Crystal; System; Theory; Remark; Result
HfO2/SiO2 on Si0.75Ge0.25(001) pseudomorphically strained to Si; "O atom (bonded to 2 Si at 1.61 to 1.62 Å with an angle of 142°; 4.8 Å from the defect's centre; 1.1 Å into the amorphous SiO2 from the Si0.75Ge0.25/SiO2 interface at the channel's upper face) at a Si vacancy with added 3 H (charge +1; 2.9 Å into the Si0.75Ge0.25 from the Si0.75Ge0.25/SiO2 interface at the channel's upper face) in a stack"; PBEsol ΔSCF on HSE06 geometries; "atoms' shifts narrowly missed their lab check; one small model of the interface; the alloy is an ordered stand-in"; "O 1s BE shift vs. the same atom without the defect 0.02 eV; O 1s core-level shift in the initial-state approximation, with respect to the same atom in the absence of the defect 0.08 eV; final-state relaxation contribution to the O 1s BE shift vs. the same atom with no defect -0.06 eV"
a-HfO2-coated a-Al2O3; "O atom (bonded to 3 Al at 1.77 to 1.81 Å; 2.0 Å from the defect's centre; 3.0 Å into the amorphous Al2O3 from the interface) at an O vacancy (charge +2; 4.2 Å into the amorphous Al2O3 from the interface) in a stack"; r²SCAN ΔSCF on HSE06 geometries; "atoms' shifts narrowly missed their lab check; one small model of the interface; includes a wider rearrangement of the stack"; O 1s BE shift vs. the same atom without the defect 1.42 eV